First-principles data

- amorphous gallium-zinc oxide (1:2 Ga:Zn), O atom (bonded to 1 Ga and 3 Zn; 3.27 Å from the defect) at interstitial H (charge -1; as a hydroxyl; nearest metals Zn at 2.4 Å, Zn at 2.4 Å, Ga at 2.5 Å, Zn at 2.9 Å and Zn at 3.1 Å): HSE06 on r²SCAN geometries (remark: such values missed their lab check; a learned potential made the glass; metals trap two of the electrons, and in HSE06 such forms are almost never as stable as charge +1; includes a lasting rearrangement of the glass) oxygen-17 quadrupolar coupling C_Q -3.06 MHz